O₃ adsorbed on the clean Si-Co-Si-terminated CoSi₂(111) surface, adsorbed as the whole molecule, 0.91 per square nanometre | r2SCAN+rVV10 (remark: at best metastable, as a reacted form is lower in r2SCAN+rVV10) | shortest bond length between an O atom of the adsorbate and an Co atom of the surface 2.00 angstrom | shortest bond length between an O atom of the adsorbate and an Si atom of the surface 1.77 angstrom | largest-magnitude change in O-O bond length on adsorption (signed) 0.232 angstrom
gaseous ScCl2(SH), name: dichloro(sulfanyl)scandium | ωB97M-V without VV10//ωB97X-D3(BJ) (remark: not checked against measurements) | static electronic polarizability (α_xx + α_yy + α_zz)/3 12.6 Å³
amorphous multicomponent oxide with In, Ga and Zn cations in a mole ratio of 3:2:1, In atom (bonded to 4 O; to 5 O without the defect; 2.74 Å from the defect) at an O vacancy holding two H (charge +2; as one H on metal and a hydroxyl; the missing O was bonded to 2 In, 1 Ga and 1 Zn; nearest metals Ga at 1.9 Å, Zn at 2.4 Å, In at 2.7 Å, In at 3.0 Å and In at 3.7 Å) | LAK on r2SCAN geometries (remark: such values missed their lab check, which had only other elements; a learned potential made the glass) | ¹¹⁵In NMR quadrupolar coupling parameter C_Q -399 MHz
dissociation of BH₂F into BH₂ and F in the gas phase | r2SCAN-D4//ωB97X-D3(BJ) (remark: not checked against measurements) | bond dissociation energy at 0 K 7.11 eV
pyridine adsorbed on Ge(100)-(2×1), with one OH and one H on each dimer, and every OH on the same side of the row, coverage 0.78 per nm², intact | HSE06-D3//r2SCAN+rVV10 (remark: not checked against measurements) | E_ad (negative values indicate attraction to the surface) -0.71 eV
gas-phase reaction Y(C5Me5)3 → Y(C5Me5)2 + C5Me5 | ωB97M(2)//PBE0-D3(BJ) (remark: not checked against measurements) | reaction enthalpy for bond cleavage at 298 K 229.1 kJ mol⁻¹
the aqueous equilibrium [PbF(H2O)3]⁺ + F⁻ ⇌ [PbF2(H2O)] + 2 H2O | ωB97M-V/SMD//B3LYP-D4 with 12 explicit outer waters (remark: this method missed its lab check; the method's mean absolute error on like measurements is 1.8 log units) | lg K for complex formation at 25 °C 0.2 | standard molar Gibbs energy of reaction at 25 °C -1.2 kJ mol⁻¹
tetragonal (P42/nmc) phase of ZrO₂ doped with La on 12.5% of cation sites, with 3.12% of the O sites vacant for charge compensation, on a (001) polar-phase template at +2% epitaxial strain, in its own energetically favored orientation, one Zr₂₈La₄O₆₂ quasirandom configuration | LDA (remark: not checked against measurements; the tetragonal cell is distorted, and is tetragonal only on average) | min(a_pc, b_pc, c_pc) 5.048 angstrom | intermediate axis length of the pseudocubic unit cell 5.195 angstrom | long-axis lattice parameter of the pseudocubic cell 5.308 angstrom
freestanding (1̄11)-oriented monoclinic HfO₂ (P21/c) thin film with a thickness of 6 cation layers, bare, doped with 1 Al for Hf and 1 interstitial H per 44 Å² cell, dopants in the middle layers | r2SCAN+rVV10 (remark: not checked against measurements) | Al dopant formation energy with α-Al2O3 and H₂O as sources and monoclinic HfO₂ as sink 1.113 eV per Al | magnitude of the change in the vacuum-level step ΔE_vac due to doping 0.26 eV
Al in Fm-3m, Sn on Al's site next to a vacancy of Al, in the lowest form on its migration path | RPBE (remark: the same calculation in PBEsol missed its lab check) | defect relaxation volume 6.4 Å³
4H-SiC, (F_C–Vac_C) defect complex, 4H polytype, charge +3, on the C site with 4 Si at 1.89 Å and the C site with 4 Si at 1.88 to 1.90 Å, atom: F with 3 Si at 1.83 to 2.28 Å, part of the defect | r²SCAN (remark: the vacancy's electrons may be shared out unevenly) | ground-state partial charge on fluorine from Bader analysis -0.93 e
amorphous Si₃N₄ with surface densities of 4.3 NH₂ and 4.3 NH per nm², reaction Ru(tmm)(CO)3 → Ru(tmm)(CO)2* + CO (Ru(tmm)(CO)3 = tricarbonyl(trimethylenemethane)ruthenium) at a full inhibitor layer of benzotriazole (bound by benzotriazole + NH2* → C6H4N3* + NH3; 3.4 per nm²), 1.16 nm² supercell, gas pressure 10 Pa | transition-state theory on r2SCAN+rVV10 (remark: not checked against measurements; from a constrained structure, not a true saddle; its edge-sharing tetrahedra may be unusually reactive; one patch of a glass that a learned potential made; the final products' energy is unknown; the slab has a lower form; with estimated vibrations) | log₁₀ of the net reaction rate per surface site (s⁻¹) at 150 °C, side reactions ignored -36.7 | log₁₀ of the net reaction rate per surface site (s⁻¹) at 250 °C, side reactions ignored -29.7 | log₁₀ of the net reaction rate per surface site (s⁻¹) at 350 °C, side reactions ignored -24.9
α-cristobalite SiO₂(101) surface with 4.9 single silanol groups/nm², reaction O-GaMe2* + O → O-GaMe(CH2)* + OH (hydrogen abstraction by a radical; following O-H* + GaMe3 → O-GaMe2* + CH4; the grafted Ga is bonded to one O and one OH of the surface), slab area 1.63 nm² per cell | rev-vdW-DF2//r2SCAN+rVV10 (remark: not checked against measurements; no other adsorption site was searched) | energy change on reactant adsorption (adsorbed minus separated) -0.54 eV
gaseous [(ZnBr2)2]⁺, doublet, cation of: zinc dibromide dimer | ωB97X-D3(BJ) | distance between the Zn atoms 3.051 angstrom | minimum Zn-Br distance 2.209 angstrom
gas-phase EI fragmentation pathway SbOF₃ + e⁻ → SbOF₂ + F⁺ + 2e⁻ | B2GP-PLYP-D3(BJ)//ωB97X-D3(BJ) (remark: not checked against measurements) | 0 K thermochemical threshold energy 21.11 eV
clean Ru(0001), C atom (bonded to 3 C and Ru; one of 3 alike) of intact adsorbed (2,4-dimethylpentadienyl)(ethylcyclopentadienyl)ruthenium, adsorbate coverage of 0.99 per nm² | r2SCAN on r2SCAN+rVV10 geometries (remark: partly dissociated, with a bond stretched by over 18%) | initial-state Bader charge of C (no core hole) -0.12 e | QTAIM charge of C in the presence of the core hole, including the hole's charge -1.11 e | gain in QTAIM electron population of the adsorbate due to the core hole (exaggerates the charge transfer) 0.88 | spread of the C 1s initial-state shifts across like atoms (highest minus lowest) 0.27 eV